DFT-PBEsol predicts that tetragonal Au4Ba2GaZn3 [P-4m2] has a volume per atom of 22.0 Å³ per atom.
MACE-MPA-0 (machine-learned potential) gives tetragonal InLa2Pt4Si3 [P-4m2] (under biaxial strain of -1% in the (001) plane) an elastic strain energy of 1.230 meV atom⁻¹ and an average in-plane stress (σxx + σyy)/2 (tensile > 0) of -0.993 GPa.
rev-vdW-DF2 gives trigonal Sc6SeTe8 [P3m1] a volume per atom of 28.9 Å³ per atom.
DFT-HSE06 predicts that orthorhombic Au2BaSe4Si [I222] has an electron effective mass m* of 0.27 m_0.
rev-vdW-DF2 predicts that orthorhombic BiO3Si2 [Cmcm] has a density of states N(E) averaged over approximately EF ± 0.4 eV of 0.261 states/eV per atom.
DFT-r2SCAN gives orthorhombic GaPt3Y4 [Pmm2] (under biaxial strain of -1% in the (001) plane) a distance from Ga to its farthest first-shell neighbor of 3.136 Å and a lattice strain perpendicular to the (001) planes of 1.109 %.
PBEsol+SOC predicts that tetragonal CsMnSb [P4/nmm] has a magnetic moment per atom of 0.00 Bohr magnetons per atom.
DFT-r2SCAN gives hexagonal CoCu6Ni [P-6m2] a magnetic moment per atom of 0.24 Bohr magnetons per atom.